DFT results

Crystal & Symmetry & Method & Result \\
\hline
CaZn$_6$Ga$_6$ & Immm, No. 71 & r²SCAN & PDOS(E$_F$) of calcium 3d orbitals per eV per atom of Ca 0.24; PDOS(E$_F$) of zinc 3d orbitals per eV per atom of Zn 0.011; PDOS(E$_F$) of gallium 4s orbitals per eV per atom of Ga 0.10; PDOS(E$_F$) of gallium 4p orbitals per eV per atom of Ga 0.25 \\
HoV$_6$Sn$_6$ & P6/mmm, No. 191 & r²SCAN & bulk modulus K 129 GPa \\